First-principles data

compound	space group	functional	result
KAgTiF6	P312	HSE06	mean atomic volume 18.0 Å^3/atom
CdBe7S5Se3	P3m1	r2SCAN	ε(0) 7.8
Ca2AuGa	Fm-3m	r2SCAN	unit cell dimension a 7.254 Å; density ρ 6.035 g/cm3; mean NN distance 3.141 Å
Na2HgCl4	Cmmm	AM05	ε∞ (isotropic average) 3.044; directionally averaged long-wavelength refractive index 1.745